First-principles data

Crystal  Space group  Case  Theory  Remark  Binding energy to the dislocation (positive if they attract, charge +1) [eV]
Si  Fd-3m  As substituting for Si at the 90° Shockley partial, Burgers vector 1/6⟨112⟩, line along ⟨110⟩, glide plane (111), core structure: glide set, with the double-period reconstruction, one defect per 15.4 Å of line  dielectric-dependent r2SCAN hybrid on r2SCAN geometries  the same calculation in r2SCAN missed its lab check  0.15